{"formula": "substitutional F at the O site in amorphous InGaZnO4 quenched at 3 K/ps", "case": "charge +1, as a fluoride ion, with F bonded to Ga at 1.93 Å, Zn at 2.10 Å, In at 2.26 Å", "xc": "r2SCAN meta-GGA", "remark": "a learned potential made the glass", "highest harmonic wavenumber of the defect's atoms, with the host held [cm-1]": 385, "Bader charge of that F [e]": -0.79}
{"formula": "interstitial O in amorphous In-Ga-Zn oxide (In:Ga:Zn = 1:1:2)", "case": "charge -2, as an oxide ion, with O bonded to In at 2.09 Å, In at 2.11 Å, In at 2.24 Å", "xc": "r2SCAN meta-GGA", "remark": "a learned potential made the glass", "highest harmonic wavenumber of the defect's atoms, with the host held [cm-1]": 530, "Bader charge of that O [e]": -1.27}
{"formula": "a-InGaZnO (In:Ga:Zn = 1:2:1) with one O atom replaced by Cl", "case": "charge -1, as a chloride ion, with two electrons trapped near it, with Cl bonded to Zn at 2.34 Å, In at 2.55 Å, In at 2.70 Å, Ga at 2.70 Å", "xc": "r2SCAN meta-GGA", "remark": "a learned potential made the glass; in a larger cell the conduction band may take its electrons", "highest harmonic wavenumber of the defect's atoms, with the host held [cm-1]": 294, "Bader charge of that Cl [e]": -0.69}
{"formula": "interstitial F in amorphous In2O3", "case": "charge -1, as a fluoride ion, with F bonded to In at 2.22 Å, In at 2.24 Å", "xc": "r2SCAN meta-GGA", "remark": "a learned potential made the glass", "highest harmonic wavenumber of the defect's atoms, with the host held [cm-1]": 353, "Bader charge of that F [e]": -0.82}
{"formula": "one added water molecule (whole or as two hydroxyls) in amorphous In-Ga oxide (In:Ga = 3:1)", "case": "charge 0, as two hydroxyls, with O bonded to Ga at 2.17 Å, In at 2.21 Å, In at 2.29 Å, and O bonded to In at 2.16 Å, In at 2.19 Å, In at 2.35 Å", "xc": "r2SCAN meta-GGA", "remark": "a learned potential made the glass", "highest harmonic wavenumber of the defect's atoms, with the host held [cm-1]": 3647, "mean Bader charge of that O [e]": -1.29}
{"formula": "a-InGaZnO (In:Ga:Zn = 3:1:2) with one O atom replaced by F", "case": "charge -1, as a fluoride ion, with two electrons trapped near it, with F bonded to In at 2.25 Å, In at 2.29 Å, In at 2.33 Å", "xc": "r2SCAN meta-GGA", "remark": "a learned potential made the glass; in a larger cell the conduction band may take its electrons", "highest harmonic wavenumber of the defect's atoms, with the host held [cm-1]": 313, "Bader charge of that F [e]": -0.81}
{"formula": "F on O's site in amorphous In-Ga-Zn oxide (In:Ga:Zn = 2:2:1)", "case": "charge -1, as a fluoride ion, with two electrons trapped near it, with F bonded to Ga at 1.90 Å, Ga at 2.03 Å, In at 2.47 Å", "xc": "r2SCAN meta-GGA", "remark": "a learned potential made the glass; in a larger cell the conduction band may take its electrons", "highest harmonic wavenumber of the defect's atoms, with the host held [cm-1]": 452, "Bader charge of that F [e]": -0.81}
{"formula": "Cl dopant at the O site of amorphous In-Ga-O with cation ratio In:Ga = 1:1", "case": "charge +1, as a chloride ion, with Cl bonded to Ga at 2.46 Å, In at 2.50 Å, In at 2.93 Å", "xc": "r2SCAN meta-GGA", "remark": "a learned potential made the glass", "highest harmonic wavenumber of the defect's atoms, with the host held [cm-1]": 317, "Bader charge of that Cl [e]": -0.69}
{"formula": "a-InGaZnO (In:Ga:Zn = 4:2:3) with one O atom replaced by F", "case": "charge +1, as a fluoride ion, with F bonded to Zn at 2.03 Å, Zn at 2.12 Å, Zn at 2.23 Å, In at 2.47 Å", "xc": "r2SCAN meta-GGA", "remark": "a learned potential made the glass", "highest harmonic wavenumber of the defect's atoms, with the host held [cm-1]": 302, "Bader charge of that F [e]": -0.80}
{"formula": "N dopant at the O site of amorphous In-Ga-O with cation ratio In:Ga = 1:5", "case": "charge -1, as a nitride ion, with N bonded to Ga at 1.80 Å, Ga at 1.82 Å, Ga at 1.85 Å", "xc": "r2SCAN meta-GGA", "remark": "a learned potential made the glass", "highest harmonic wavenumber of the defect's atoms, with the host held [cm-1]": 843, "Bader charge of that N [e]": -1.63}
{"formula": "a-Ga2O3 with interstitial Cl", "case": "charge -1, as a chloride ion, with Cl bonded to Ga at 2.31 Å, Ga at 2.35 Å", "xc": "r2SCAN meta-GGA", "remark": "a learned potential made the glass", "highest harmonic wavenumber of the defect's atoms, with the host held [cm-1]": 267, "Bader charge of that Cl [e]": -0.62}
{"formula": "interstitial oxygen in amorphous indium gallium zinc oxide (In:Ga:Zn = 3:1:1)", "case": "charge -2, as an oxide ion, with O bonded to Ga at 1.98 Å, Zn at 2.04 Å, Zn at 2.14 Å, In at 2.17 Å", "xc": "r2SCAN meta-GGA", "remark": "a learned potential made the glass", "highest harmonic wavenumber of the defect's atoms, with the host held [cm-1]": 509, "Bader charge of that O [e]": -1.30}